{"formula": "solid Co(C6H10)(C5H5) (C6H10 has SMILES C=C(C)C(=C)C)", "case": "molecular crystal, space group P21/c, 4 formula units per primitive cell", "xc": "rev-vdW-DF2", "mean distance between bonded cobalt and carbon atoms [Å]": 2.027, "minimum intermolecular C–H distance [Å]": 2.71, "intermolecular d_min(H···H) [Å]": 2.20, "intermolecular d_min(C···C) [Å]": 3.62, "minimum intermolecular Co–C distance [Å]": 4.16}